## hexagonal K4Na2AsBi in P-6m2
SOGGA results
calculated E_gap (HOMO-LUMO): 0.000 eV

## monoclinic Cu8Hg4Sn4Te15I in Cm
LDA results
calculated E_gap (HOMO-LUMO): 0.000 eV

## Sr2ScBiO6 in P21/c, Hf substituting for Sc, 1 in 4
HSE06 results
calculated E_gap (HOMO-LUMO): 0.000 eV

## tetragonal ZrTi3O8 in P-4m2, neutral point defect V_Ti (site 1 of 2), 48 atoms per supercell
DSH results
calculated E_gap (HOMO-LUMO): 1.450 eV
net μ_spin per cell: 4 Bohr magnetons
largest local magnetic moment (spin contribution): 0.866 Bohr magnetons

## rhombohedral BaBiO3 in R-3, As substituting for O, 1 in 18
PBEsol+D3 results
calculated E_gap (HOMO-LUMO): 0.000 eV

## lithium niobite (LiNbO2), point defect Pb_Nb, substituted fraction x = 1/8
DSH results
calculated E_gap (HOMO-LUMO): 0.000 eV
net μ_spin per cell: 1 Bohr magnetons
largest local magnetic moment (spin contribution): 0.089 Bohr magnetons

## CaCu3O4 in Cmmm, Ba substituting for Ca, 1 in 4
BEEF-vdW results
remark: doubtful: the moment doesn't fit the electron count, so bands are partly filled on this k-mesh
calculated E_gap (HOMO-LUMO): 0.000 eV

## InGaO3 II, point defect Cr_In, substituted fraction x = 1/6
HSE06 results
calculated E_gap (HOMO-LUMO): 2.994 eV
net μ_spin per cell: 3 Bohr magnetons
largest local magnetic moment (spin contribution): 2.670 Bohr magnetons

## orthorhombic Y2Se2Te in Immm, point defect P_Te, substituted fraction x = 1/7
revM11 results
calculated E_gap (HOMO-LUMO): 6.139 eV
net μ_spin per cell: 1 Bohr magnetons
largest local magnetic moment (spin contribution): 0.364 Bohr magnetons

## tetragonal Sc2GaAl3N6 in P4mm, point defect Pb_Al (site 3 of 3), substituted fraction x = 1/12
HSE06 results
calculated E_gap (HOMO-LUMO): 0.000 eV

## monoclinic In3Ga3B2As8 in Pm, point defect Al_In (site 2 of 3), substituted fraction x = 1/6
AM05 results
calculated E_gap (HOMO-LUMO): 0.000 eV

## tetragonal Sr3CaS4 in P4/mmm, point defect N_S (next to 6 Sr), substituted fraction x = 1/16
DD-r2SCANH results
calculated E_gap (HOMO-LUMO): 3.084 eV
net μ_spin per cell: 1 Bohr magnetons
largest local magnetic moment (spin contribution): 0.889 Bohr magnetons